Computed values

## rhombohedral CHf2Mg (#160), (11-20) facet, 4.9 Å thick
BEEF-vdW results
remark: doubtful: it includes the strain energy of another functional's geometry
surface energy: 2.1 J/m2

## triclinic PbSe2Sn (#2), neutral vacancy on the Se sublattice (next to 4 Pb and 2 Sn), 32 atoms/cell
HSE06 results
calculated widest gap near the Fermi level: 0.403 eV
calculated gap between filled and empty levels: 0.403 eV